{"formula": "zincite (ZnO)", "case": "Cu substituting for Zn, +1 charge state with 2 unpaired e⁻", "xc": "DFT (r2SCAN)", "remark": "sensitive to a small gap between the defect's levels", "harmonic copper–oxygen stretch constant for the 3 closest oxygen atoms [eV/Å²]": 6.1, "spring constant along the line from copper to the 4th closest oxygen atom [eV/Å²]": 5.0}